compound	space group	method	result	expt.
FeAlTiO5	C2/m	r2SCAN+U	crystallographic density D_x 4.04 g/cm3; energy above the convex hull of competing phases 36 meV per atom	-
ScFe10Si2	Immm	DFT (r2SCAN)	crystallographic density D_x 6.74 g/cm3; energy above the convex hull of competing phases 32 meV per atom; crystal binding energy relative to isolated atoms 4.81 eV per atom; DOS at the Fermi level 0.54 per eV per atom	-
Ti4SiN2	P63/mmc	DFT (r2SCAN)	crystallographic density D_x 4.78 g/cm3; crystal binding energy relative to isolated atoms 6.08 eV per atom; DOS at the Fermi level 0.543 per eV per atom	-
Fe5Ga3Ge2	Cmcm	DFT (r2SCAN)	crystallographic density D_x 7.64 g/cm3; energy above the convex hull of competing phases 45 meV per atom; crystal binding energy relative to isolated atoms 4.01 eV per atom; DOS at the Fermi level 0.36 per eV per atom	-
Na2Cd3Cl8	R-3m	r2SCAN+rVV10	crystallographic density D_x 3.37 g/cm3; energy above the convex hull of competing phases 9 meV per atom; crystal binding energy relative to isolated atoms 2.93 eV per atom	-
Ti3Ni5	P4/mmm	DFT (r2SCAN)	crystallographic density D_x 7.29 g/cm3; energy above the convex hull of competing phases 33 meV per atom; crystal binding energy relative to isolated atoms 5.05 eV per atom; DOS at the Fermi level 0.55 per eV per atom	-
ZrGaGe	I41/amd	DFT (r2SCAN)	crystallographic density D_x 7.11 g/cm3; energy above the convex hull of competing phases 39 meV per atom; crystal binding energy relative to isolated atoms 4.74 eV per atom; DOS at the Fermi level 0.47 per eV per atom	-
C40 TaGe2	-	DFT (r2SCAN)	crystallographic density D_x 11.26 g/cm3; crystal binding energy relative to isolated atoms 5.44 eV per atom; DOS at the Fermi level 0.39 per eV per atom	density = 11.28 g/cm³ (CrSi2 type, pycnometric)